DFT results

Within r2SCAN+U, the (10-14) surface of InCr(BO3)2 (#148) is found to have a valence band maximum below the vacuum level of 6.73 eV.
The (201) surface of Sc2OSe2 (#12) was studied in r2SCAN+rVV10, where its valence band maximum below the vacuum level equals 5.44 eV.
Within r2SCAN+U, the (010) surface of K2ZnV2O7 (#15) is found to have a valence band maximum below the vacuum level of 5.53 eV.
Within r2SCAN+rVV10, the (11-22) surface of CaNiCo2O6 (#162) (spin polarisation off) is found to have a valence band maximum below the vacuum level of 4.89 eV.
The (0001) surface of zinc phosphorus triselenide (#148) was studied in r2SCAN+rVV10, where its valence band maximum below the vacuum level equals 5.81 eV.
Within DFT (r2SCAN), the (100) surface of cesium lithium tungstate (#82) is found to have a valence band maximum below the vacuum level of 7.01 eV.
Within r2SCAN+rVV10, the (102) surface of HgBeTe2 (#122) is found to have a valence band maximum below the vacuum level of 5.35 eV.
Within r2SCAN+U, the (001) surface of WMoO6 (P-1) is found to have a valence band maximum below the vacuum level of 7.82 eV.
The (111) surface of type-II clathrate Si (Fd-3m) was studied in DFT (r2SCAN), where its valence band maximum below the vacuum level equals 4.71 eV. Measurements on Si (phase not stated) find an ionisation energy of 5.15 eV (single crystal, (111) face, cleaved surface, indirect threshold, photoelectric threshold yield).
The (010) surface of Ga2O2NCl5 (#2) was studied in r2SCAN+rVV10, where its valence band maximum below the vacuum level equals 7.89 eV.
The (010) surface of Zr10Ir9AuGe2Sb8 (#8) was studied in r2SCAN+rVV10, where its valence band maximum below the vacuum level equals 4.21 eV.
Within r2SCAN+rVV10, the (103) surface of Ac2O2Te (#139) is found to have a valence band maximum below the vacuum level of 3.65 eV.
The (130) surface of Sr2CdSb2 (#36) was studied in r2SCAN+rVV10, where its valence band maximum below the vacuum level equals 3.42 eV.
Within DFT (r2SCAN), the (100) surface of Rb3TaO3(O2) (#14) is found to have a valence band maximum below the vacuum level of 4.02 eV.
Within DFT (r2SCAN), the (100) surface of spinel ZnSc2O4 is found to have a valence band maximum below the vacuum level of 5.73 eV.
The (103) surface of HgIn2SnP4 (#121) was studied in DFT (r2SCAN), where its valence band maximum below the vacuum level equals 5.08 eV.
The (010) surface of Ba2SrIr2O9 (Cm) was studied in DFT (r2SCAN), where its valence band maximum below the vacuum level equals 5.25 eV.
Within DFT (r2SCAN), the (110) surface of Be2GeO4 (#121) is found to have a valence band maximum below the vacuum level of 8.15 eV.
Within DFT (r2SCAN), the (110) surface of rutile copper(II) fluoride (#136) is found to have a valence band maximum below the vacuum level of 7.28 eV.
The (010) surface of CsFeAlH6 (C2/m) (no spin) was studied in r2SCAN+rVV10, where its valence band maximum below the vacuum level equals 4.26 eV.
Within r2SCAN+rVV10, the (0001) surface of Li2ThP2 (#164) is found to have a valence band maximum below the vacuum level of 3.82 eV.
Within DFT (r2SCAN), the (110) surface of HfTi2O6 (#60) is found to have a valence band maximum below the vacuum level of 7.57 eV.
The (0001) surface of Tl3InSb2Te2Se4 (#164) was studied in DFT (r2SCAN), where its valence band maximum below the vacuum level equals 3.73 eV.
The (010) surface of Cs2GeCl2F2 (Pnma) was studied in r2SCAN+rVV10, where its valence band maximum below the vacuum level equals 5.66 eV.